Crystal & Space group & Case & Method & Remark & Result \\
\hline
terbium molybdenum silicide Tb$_2$Mo$_3$Si$_4$ & P2$_1$/c, No. 14 & - & PBEsol & - & shortest interatomic distance d$_{min}$ 2.503 Å \\
magnesium hafnium indium nitride MgHf$_4$InN$_2$ & P-6m2, No. 187 & - & HSE06 & - & N(E) within ~0.2 eV of E$_F$ 0.337 states/eV per atom \\
Ba$_2$SrZr$_2$PbO$_9$ & P-3m1, No. 164 & - & HSE06 & - & formation energy per atom -2.88 eV/atom \\
Hf-Au-Zn compound HfAuZn$_4$ & P6/mmm, No. 191 & neutral Zn-on-Hf antisite (Zn$_{Hf}$), vs. pure elements, 36 atoms/cell & HSE06 & doubtful: it includes the strain energy of another functional's geometry & defect formation energy 1.35 eV \\
Sn$_2$Ge$_6$Se$_6$TeS & Imm2, No. 44 & - & BEEF-vdW & - & formation energy per atom -0.25 eV/atom \\
Ga$_8$Te$_4$Se$_3$S & P1, No. 1 & Si atom occupying a Ga lattice site (Si$_{Ga}$) (site 3 of 8), 1 of 16 replaced & HSE06+D3(BJ) & doubtful: a missing or small moment may come from starting with too little spin, or none & calculated maximum gap around the Fermi energy 0.467 eV; calculated electronic gap between occupied and empty levels 0.000 eV; cell spin magnetic moment 0.000 μB; maximum site-projected spin moment 0.002 μB \\
sodium chromium fluoride NaCrF$_6$ & Fm-3m, No. 225 & (001) face, 8.1 Å thick & PBEsol+SOC & - & work function Φ 7.41 eV \\
lanthanum copper phosphide LaCu$_4$P$_3$ & P4/mmm, No. 123 & neutral O interstitial defect (O$_{i}$), 32 atoms per supercell & HISS & - & N(E) within ~0.4 eV of E$_F$ 0.257 states/eV per atom \\
magnesium carbide Mg$_2$C & Fm-3m, No. 225 & Se atom occupying a Mg lattice site (Se$_{Mg}$), doped with 3.85% selenium & PBEsol & doubtful: the cell's symmetry or starting geometry may have kept it from a lower structure & calculated maximum gap around the Fermi energy 0.718 eV; calculated electronic gap between occupied and empty levels 0.718 eV \\
Ba-Mg-In compound Ba$_2$Mg$_6$In & C2/m, No. 12 & La atom occupying a Ba lattice site (La$_{Ba}$), 1 of 8 replaced & r2SCAN & - & a 10.69 Å; cell length b 6.887 Å; c-axis lattice parameter 7.362 Å; ⟨d⟩ from the doped site to its 17 NNs 3.809 Å; volumetric strain based on volume per atom -1.540 % \\
Nb3Si2 & P4/mbm & Sc substituting for Nb (6-fold site), 1 in 18 & HSE06 & - & substitution energy E$_{sub}$ -0.30 eV \\
Co-Sn compound CoSn$_2$ & I4/mcm, No. 140 & Rh atom occupying a Co lattice site (Rh$_{Co}$), 1 of 8 replaced & r2SCAN & - & a 6.327 Å; c-axis lattice parameter 5.468 Å; ⟨d⟩ from the doped site to its 10 NNs 2.771 Å; volumetric strain based on volume per atom 1.242 % \\